La on Hf's site next to interstitial H in HfO2 (Pca21) (charge -2, C1 symmetry) was studied in HSE06 at r2SCAN's lattice, where its smallest bond length r(H–Hf) at the defect centre equals 2.023 Å.